Calculations on an In atom (bonded to 6 O; 3.81 Å from the defect) at interstitial H (charge -1; as a hydroxyl; nearest metals Ga at 2.4 Å, Zn at 2.6 Å, In at 2.8 Å, Zn at 3.3 Å and Zn at 3.4 Å) in reduced-density amorphous InGaZnO$_4$ (ρ = 4.75 g cm⁻³) with r²SCAN (remark: not checked against measurements; a learned potential made the glass; metals trap two of the electrons, and in HSE06 such forms are almost never as stable as charge +1; includes a lasting rearrangement of the glass; without the cell's charged background, about 0.2 eV higher per unit of positive charge; with the core hole its sign may differ) yield an initial-state indium 1s core-electron binding energy minus its mean value in the film without defects of -0.05 eV and an initial-state chemical shift of the In 1s XPS binding energy from the same atom's defect-free value of -0.12 eV.